DFT results

We ran HSE06 on r2SCAN geometries on an H atom (neighbours Ga at 1.64 Å (which has 4 O), Zn at 1.84 Å (4 O); nearest O at 2.45 and 2.48 Å) at interstitial H (charge -1; as H on metal; nearest metals Ga at 1.6 Å, Zn at 1.8 Å, Zn at 2.5 Å, Ga at 2.6 Å and Zn at 2.7 Å) in melt-quenched amorphous InGaZnO$_4$ (quench rate 3 K/ps) (remark: such values missed their lab check, which had only other elements; a learned potential made the glass; usually not the lowest form at this charge) and found that its ²H quadrupolar coupling constant (C_Q) is 0.055 MHz and its quadrupolar asymmetry parameter η$_Q$ is 0.53.